{"compound": "KZnPO4", "space_group": "Pna21, No. 33", "method": "HSE06", "theoretical band gap [eV]": 6.12}
{"compound": "ordered CdSe0.5S0.5", "space_group": "I-42d, No. 122", "method": "HSE06", "theoretical band gap [eV]": 1.79}
{"compound": "Tl3NbSe4 (thallium niobium selenide)", "space_group": "I-43m, No. 217", "method": "HSE06", "theoretical band gap [eV]": 2.63}
{"compound": "Mg3InGaO6", "space_group": "R3m", "method": "r2SCAN", "theoretical band gap [eV]": 2.84}
{"compound": "Mg3InN (magnesium indium nitride)", "space_group": "Pm-3m, No. 221", "method": "HSE06", "theoretical band gap [eV]": 0.00}
{"compound": "Bi3ScO6 (bismuth scandium oxide)", "space_group": "Ia-3, No. 206", "method": "HSE06", "theoretical band gap [eV]": 3.25}
{"compound": "Ta3Zn2N (tantalum zinc nitride)", "space_group": "P4132, No. 213", "method": "HSE06", "theoretical band gap [eV]": 0.00}
{"compound": "VSi15N32", "space_group": "R-3, No. 148", "method": "HSE06", "theoretical band gap [eV]": 2.28}
{"compound": "PbCuAsO4", "space_group": "P-1, No. 2", "method": "DD-RSH-CAM with spin-orbit coupling", "theoretical band gap [eV]": 4.35}
{"compound": "Ag2HgSnTe3S", "space_group": "Cm", "method": "HSE06", "theoretical band gap [eV]": 0.56}
{"compound": "MgBe2P2 (magnesium beryllium phosphide)", "space_group": "P-3m1, No. 164", "method": "HSE06", "theoretical band gap [eV]": 1.28}
{"compound": "Sr2Ag(AsO4)2", "space_group": "C2/m", "method": "r2SCAN", "theoretical band gap [eV]": 0.82}